Calculated properties

DFT-PBEsol run on Sc3NiGa2Al3 (space group P-62m) finished: lowest optical-branch frequency at the BZ center (negative for an imaginary mode) = 150.5 cm⁻¹, phonon contribution to the basal-plane electrical resistivity at 300 K = 29.64 μΩ cm, phonon-limited resistivity along the c axis at 300 K = 28.90 μΩ cm, electron-phonon coupling constant λ = 0.179, conduction-electron mean free path at 300 K = 9.763 nm
DFT-PBEsol run on Zr3GeO8 (space group I-42m), +2.25% shear strain between [001] and [110] finished: lowest optical-branch frequency at the BZ center (negative for an imaginary mode) = 135.0 cm⁻¹, mean high-frequency relative permittivity = 5.248, long-wavelength refractive index n∞ averaged over polarisation directions = 2.291
DFT-r2SCAN run on AgAlO2 (space group P63/mmc), +2.25% shear strain between [11-20] and [0001] finished: lowest optical-branch frequency at the BZ center (negative for an imaginary mode) = 48.79 cm⁻¹, mean phonon thermal conductivity κph at a temperature of 300 K = 42.82 W/(m K), basal-plane (⊥ c) lattice thermal conductivity at T = 300 K = 45.54 W/(m K), lattice thermal conductivity κL along c at 300 K = 37.37 W/(m K), average lattice thermal conductivity of the isotopically pure crystal at 300 K = 43.39 W/(m K)
HSE06+D3 run on Ga2PbBr6 (space group No. 146) finished: lowest optical-branch frequency at the BZ center (negative for an imaginary mode) = 27.25 cm⁻¹
SevenNet-0 (machine-learned potential) run on RbNaI2O6 (space group No. 6) finished: lowest optical-branch frequency at the BZ center (negative for an imaginary mode) = -44.18 cm⁻¹
PET-OMat-S (machine-learned potential) run on BaCuAlSi2 (space group I-4m2) finished: lowest optical-branch frequency at the BZ center (negative for an imaginary mode) = 47.73 cm⁻¹
DFT-r2SCAN run on In5P2Sb3 (space group No. 119) finished: lowest optical-branch frequency at the BZ center (negative for an imaginary mode) = 35.88 cm⁻¹, mean phonon thermal conductivity κph at a temperature of 300 K = 10.18 W/(m K), basal-plane (⊥ c) lattice thermal conductivity at T = 300 K = 11.56 W/(m K), average lattice thermal conductivity of the isotopically pure crystal at 300 K = 10.22 W/(m K)
DFT-PBEsol run on SnSi2Ge3 (space group No. 8), biaxially strained by -1% in the (001) plane finished: lowest optical-branch frequency at the BZ center (negative for an imaginary mode) = 57.85 cm⁻¹
PET-OMat-S (machine-learned potential) run on Mg2SeTe (space group No. 123) finished: lowest optical-branch frequency at the BZ center (negative for an imaginary mode) = 30.45 cm⁻¹
DFT-PBEsol run on TaMoAu2 (space group No. 47) finished: lowest optical-branch frequency at the BZ center (negative for an imaginary mode) = 79.68 cm⁻¹
MACE-MPA-0 (machine-learned potential) run on Ti6BP2 (space group No. 189) finished: lowest optical-branch frequency at the BZ center (negative for an imaginary mode) = 160.1 cm⁻¹
BEEF-vdW run on TiPtS2Se2 (space group No. 164), at a pressure of 1.5 GPa finished: lowest optical-branch frequency at the BZ center (negative for an imaginary mode) = 31.12 cm⁻¹
DFT-r2SCAN run on CuHg2GaTe3S (space group Cm), +3.6% biaxial strain in the (001) plane, other dimensions held finished: lowest optical-branch frequency at the BZ center (negative for an imaginary mode) = 26.75 cm⁻¹
DFT-PBEsol run on double perovskite barium magnesium tungstate (space group No. 225) finished: lowest optical-branch frequency at the BZ center (negative for an imaginary mode) = 117.5 cm⁻¹, mean phonon thermal conductivity κph at a temperature of 300 K = 6.222 W/(m K), average lattice thermal conductivity of the isotopically pure crystal at 300 K = 6.293 W/(m K)
DFT-PBEsol run on InB4P4Sb (space group I-4) finished: lowest optical-branch frequency at the BZ center (negative for an imaginary mode) = 133.3 cm⁻¹, mean high-frequency relative permittivity = 12.15, mean phonon thermal conductivity κph at a temperature of 300 K = 51.00 W/(m K), basal-plane (⊥ c) lattice thermal conductivity at T = 300 K = 49.10 W/(m K), lattice thermal conductivity κL along c at 300 K = 54.80 W/(m K), average lattice thermal conductivity of the isotopically pure crystal at 300 K = 51.98 W/(m K)
PET-OMat-S (machine-learned potential) run on La2NiZn (space group No. 38) finished: lowest optical-branch frequency at the BZ center (negative for an imaginary mode) = 53.14 cm⁻¹